First-principles data

With PBEsol, we obtain for a nickel-for-cobalt substitution in orthorhombic TiMoCo (Ima2) (1-in-8 replacement) a substitution energy E_sub of -0.01 eV. With PET-OMat-S (machine-learned potential), we obtain for rhombohedral Y₂CoAgBi₂ (R3m) a bulk modulus of 71 GPa. Calculations on trigonal In₆PSb₅ (P3̄m1) with PBE yield a near-Fermi-level density of states (DOS, window half-width ≈ 0.4 eV) of 0.558 states/eV per atom. With PBEsol, we obtain for the (010) surface of BaSeS (Cc) (9.9 Å film) an ionization energy of 4.39 eV.